[r2SCAN+rVV10] a free-standing (001) film of 2 cation layers cut from polar orthorhombic (Pca21) ZrO2, polar axis c, with 1 × (OH⁻ added on the positive face and H⁺ added on the negative face) per 27 Å² cell (remark: not checked against measurements): energy of the crystal that it was cut from relative to the bulk monoclinic (P21/c) phase = 34.8 meV per cation
[optB88-vdW//rev-vdW-DF2] the reaction Al(CH2CHCH2)I2* → Al(CH2CHCH2)I* + I* on Al/Ir-terminated IrAl(110) (remark: this method puts whole depositions too far uphill): reaction energy (each species adsorbed separately) = -0.03 eV